r2SCAN+rVV10 gives the etch step (*O)3Ti(OH) + HF(g) + H2O(g) → (*O)3TiF + H2O(g) + H2O(g) (HF replacing OH, with H2O as the proton's relay; Ti in place of the reacting Si atom) on hydroxylated α-cristobalite SiO$_2$(101) (4.9 OH/nm², single silanols) (1.63 nm² cell) (remark: the saddle covers only a later part of the step) a Ti-F distance at the transition state (a bond that the reaction forms) of 1.81 Å, a O-H distance at the transition state (a bond that the reaction forms, shorter of two) of 0.96 Å, a O-H distance at the transition state (a bond that the reaction forms, longer of two) of 0.97 Å, a scissile F–H bond length in the transition structure of 1.97 angstrom, a scissile O–H bond length in the transition structure of 2.79 angstrom and a scissile Ti–O bond length in the transition structure of 3.15 angstrom.
rev-vdW-DF2 predicts that cod adsorbed on Ir(111) (cod: 1,5-cyclooctadiene) (remark: this method missed its lab check on binding energies) has a harmonic ΔG$_{ads}$ at 200 °C, 10 Pa of -0.64 eV, a harmonic ΔG$_{ads}$ at 300 °C, 10 Pa of -0.33 eV and a harmonic ΔG$_{ads}$ at 400 °C, 10 Pa of -0.03 eV.
ωB97M-V/SMD//B3LYP-D4 gives the aqueous-phase reaction between H$_2$O$_2$ and Ge(OH)$_2$(SiH$_3$)$_2$ forming H$_2$O and Ge(OH)$_2$(SiH$_3$)(OSiH$_3$) (undissociated molecules at 1 mol/L in pure water, no explicit solvent) (remark: checked against only a few measurements) a ΔG$_{rxn}$ at 25 °C of -456.6 kJ/mol and an electronic reaction energy of -472.5 kJ/mol.
LAK on r2SCAN geometries predicts that Si (Fd-3m) substitutionally doped with 1.5×10²¹ cm⁻³ C (3.12 at.%) (periodic array of neutral dopants, at the undoped r2SCAN lattice, no spin-orbit coupling) (remark: not checked against measurements) has a doping-induced valence band edge shift (aligned at the host cores) of 0.006 eV, a Bloch spectral weight of the VB edge of 93 %, a C contribution to the valence band maximum of 2.7 %, a host-core-aligned shift of the conduction band minimum (CBM) with doping of 0.016 eV, a band-unfolding weight of the CBM state of 93 % and an atom-projected weight of C at the conduction band edge E$_C$ of 3.3 %.
r2SCAN predicts that the polar Pca2₁ phase of HfO$_2$ with 3.12 cat.% Si (stress-free, one quasi-random Hf31SiO64 cell, single domain, axis 1 the long one and 3 along the polarization as counted from fluorite) (remark: not checked against measurements) has a piezoelectric stress constant e33 of -1.46 C/m², a piezoelectric stress constant e31 of -2.28 C/m², a piezoelectric stress constant e32 of -1.47 C/m², a piezoelectric stress constant e15 of -0.51 C/m² and a piezoelectric stress constant e24 of 0.86 C/m².
r2SCAN gives F bound to the N vacancy in TiAlN$_2$ (I4$_1$/amd, No. 141) (F next to 3 Al and 3 Ti) (remark: not checked against measurements) an interstitial F–vacancy binding energy without zero-point correction (positive = attractive) of 5.84 eV and a binding energy E$_b$ between the vacancy and the F interstitial (zero-point vibrations included, positive if binding is favourable) of 5.86 eV.
r2SCAN-D4//ωB97X-D3(BJ) gives PtCl(CO)2⁺ formation from gas-phase PtCl2(CO)2 (e⁻ + PtCl2(CO)2 → PtCl(CO)2⁺ + Cl + 2e⁻) (remark: not checked against measurements) a thermochemical threshold at 0 K of 11.88 eV.
HSE06 on r2SCAN geometries predicts that an O atom (bonded to 2 In, 1 Ga and 1 Zn at 1.87 to 2.19 Å) in amorphous indium gallium zinc oxide with an atomic ratio of In:Ga:Zn = 4:2:3 (defect-free, quenched sample 5) (remark: such values missed their lab check; a learned potential made the glass) has a ¹⁷O quadrupolar coupling constant C_Q of -3.20 MHz.